Simulation summary

Within r2SCAN+rVV10, SiMe3(NMe2) adsorbed on amorphous SiO2 with 4.1 OH per nm² (coverage 0.69 per nm², intact) (remark: this method missed its lab check; one small patch, and a learned potential made the glass; the surface is metastable, as it has a lower form) is found to have an adsorption energy (negative if bound) of -1.08 eV.

Within rev-vdW-DF2, the H-transfer step from adsorbed CH3CH2C(O)CHCHCHC to the Ru(0001) surface, CH3CH2C(O)CHCHCHC* → CH3CH2C(O)CHCCHC* + H* is found to have a r(C···H) of the scissile bond in the transition structure of 1.57 Å, a transition-state imaginary-mode wavenumber with immobile slab atoms, sign dropped of 819 cm⁻¹, a net Bader charge on the adsorbate in the activated complex of -1.12 e and a ΔZPE‡ (forward) of -0.11 eV.